Compound & Space group & Case & Theory & Surface energy σ [J/m^2] \\
\hline
orthorhombic CoSmO3 & - & (011) slab, spin-unpolarized & r2SCAN & 2.13 \\
BaAg intermetallic & Pnma, No. 62 & (001) slab & r2SCAN & 0.45 \\